B1WC gives Cd4HgTeSSe3 (space group Pm) (remark: doubtful: it includes the strain energy of another functional's geometry) a ΔE_mix vs. R3m Cd₄HgS₂Se₃ and R3m Cd₄HgTe₂Se₃ of 0.388 meV atom⁻¹.